{"compound": "(100)-oriented HfF4 surface", "system": "reaction Hf* + 4 F* + 3 HI(g) → Hf vacancy + HfFI3(g) + 3 HF(g) at a top Hf atom (originally bonded to 6 F), surface unit cell of 1.52 nm²", "method": "rev-vdW-DF2//r2SCAN+rVV10", "remark": "r2SCAN+rVV10 missed its lab check on which materials etch", "overall reaction energy, normalised to the number of atoms removed [eV]": 3.78}